Simulation summary

Within PBEsol on HSE06 geometries, a F interstitial defect neighboring vanadium on the Si site in 4H-carborundum (4H polytype, charge -2, spin 1, on the hexagonal site of Si, about Cs symmetry, nucleus: V with 1 F at 1.92 Å and 4 C at 2.03 to 2.09 Å, part of the defect and with the most spin) (remark: transition-metal guests' couplings missed their lab check; the orbital term is left out, and may be large) is found to have an A_iso(⁵¹V) of -64.2 MHz and a ⁵¹V anisotropic hyperfine coupling constant b (A∥ = A_iso + 2b) of 9.07 MHz.